| formula | space group | theory | result |
|---|---|---|---|
| Y$_3$Pd$_8$Cu | R3m | r2SCAN | average Bader volume of Y 15.3 Å³; average Bader volume of Pd 19.1 Å³; average Bader volume of Cu 17.0 Å³ |
| Y$_3$Ni$_4$In$_7$ | C2/m | r2SCAN | average Bader volume of Y 16.7 Å³; average Bader volume of Ni 18.4 Å³; average Bader volume of In 22.6 Å³ |
| C2H18F6N8O2Si | P-1 | r²SCAN+rVV10 | average Bader volume of Si 2.3 Å³; average Bader volume of C 4.0 Å³; average Bader volume of O 19.4 Å³; average Bader volume of N 14.8 Å³; average Bader volume of H 2.6 Å³; average Bader volume of F 14.3 Å³ |
| Na$_6$O(PO$_4$)Cl | F$\bar{4}$3m | r2SCAN | average Bader volume of Na 9.6 Å³; average Bader volume of P 2.9 Å³; average Bader volume of O 19.8 Å³; average Bader volume of Cl 42.6 Å³ |
| NaLi$_2$TcO$_4$ | I$\bar{4}$2m | r2SCAN | average Bader volume of Na 8.3 Å³; average Bader volume of Li 3.1 Å³; average Bader volume of Tc 12.2 Å³; average Bader volume of O 16.6 Å³ |
| Ag$_2$MgGaTe$_4$ | I$\bar{4}$ | r²SCAN+rVV10 | average Bader volume of Ag 24.9 Å³; average Bader volume of Mg 7.7 Å³; average Bader volume of Ga 18.1 Å³; average Bader volume of Te 43.3 Å³ |
| SrCo$_2$Si$_2$ | Cmcm | r2SCAN | average Bader volume of Sr 19.7 Å³; average Bader volume of Co 16.6 Å³; average Bader volume of Si 19.4 Å³ |
| C2H9N4O4P | Cc | r²SCAN+rVV10 | average Bader volume of C 4.1 Å³; average Bader volume of H 3.2 Å³; average Bader volume of P 3.8 Å³; average Bader volume of O 17.6 Å³; average Bader volume of N 15.4 Å³ |
| ZrCo4Zn8 | I4/mmm | r2SCAN | average Bader volume of Zr 15.1 Å³; average Bader volume of Co 12.9 Å³; average Bader volume of Zn 13.6 Å³ |
| PdSnTe$_3$ | C2/m | r²SCAN+rVV10 | average Bader volume of Pd 23.8 Å³; average Bader volume of Sn 25.5 Å³; average Bader volume of Te 37.9 Å³ |
| C$_7$H$_6$N$_4$O$_4$ | P$\bar{1}$ | r²SCAN+rVV10 | average Bader volume of C 9.5 Å³; average Bader volume of H 4.4 Å³; average Bader volume of O 15.1 Å³; average Bader volume of N 10.6 Å³ |
| Na$_2$ZrI$_6$ | R$\bar{3}$ | r²SCAN+rVV10 | average Bader volume of Na 9.9 Å³; average Bader volume of Zr 14.3 Å³; average Bader volume of I 50.4 Å³ |
| Rb$_2$AcUS$_4$ | P2/m | r²SCAN+rVV10 | average Bader volume of Rb 28.6 Å³; average Bader volume of Ac 25.0 Å³; average Bader volume of U 22.5 Å³; average Bader volume of S 35.1 Å³ |
| V$_2$Pd$_9$Sn | P4/mmm | r2SCAN | average Bader volume of V 10.2 Å³; average Bader volume of Pd 16.1 Å³; average Bader volume of Sn 15.3 Å³ |
| Ba$_2$CaIr | Immm | r²SCAN+rVV10 | average Bader volume of Ba 40.5 Å³; average Bader volume of Ca 36.7 Å³; average Bader volume of Ir 51.2 Å³ |
| C10H7ClN2 | P21/c | r²SCAN+rVV10 | average Bader volume of C 10.0 Å³; average Bader volume of H 5.8 Å³; average Bader volume of N 19.0 Å³; average Bader volume of Cl 30.6 Å³ |
| Rb$_3$AuSi$_4$ | Pmmn | r2SCAN | average Bader volume of Rb 31.3 Å³; average Bader volume of Au 31.8 Å³; average Bader volume of Si 32.6 Å³ |
| Sn$_3$AsTeS | P2$_1$/m | r²SCAN+rVV10 | average Bader volume of Sn 26.4 Å³; average Bader volume of As 30.8 Å³; average Bader volume of Te 35.9 Å³; average Bader volume of S 28.3 Å³ |
| Li$_2$MgPd$_3$O$_8$ | R$\bar{3}$m | r2SCAN | average Bader volume of Li 3.3 Å³; average Bader volume of Mg 4.5 Å³; average Bader volume of Pd 11.0 Å³; average Bader volume of O 13.5 Å³ |
| Zr4MoAu3 | P4/mmm | r2SCAN | average Bader volume of Zr 14.8 Å³; average Bader volume of Mo 21.9 Å³; average Bader volume of Au 25.2 Å³ |
| Y$_3$Zn$_3$Sn$_2$ | Cmcm | r2SCAN | average Bader volume of Y 17.9 Å³; average Bader volume of Zn 22.3 Å³; average Bader volume of Sn 31.1 Å³ |
| scandium fluoride (ScF$_3$) | P6/mmm | r2SCAN | average Bader volume of Sc 8.2 Å³; average Bader volume of F 16.5 Å³ |
| C$_{14}$H$_{10}$O$_6$S | P2$_1$/m | r²SCAN+rVV10 | average Bader volume of C 9.6 Å³; average Bader volume of H 4.8 Å³; average Bader volume of O 17.1 Å³; average Bader volume of S 6.8 Å³ |
| Na$_5$Co$_2$S$_4$Br | I4mm | r2SCAN | average Bader volume of Na 9.8 Å³; average Bader volume of Co 13.6 Å³; average Bader volume of S 33.5 Å³; average Bader volume of Br 46.3 Å³ |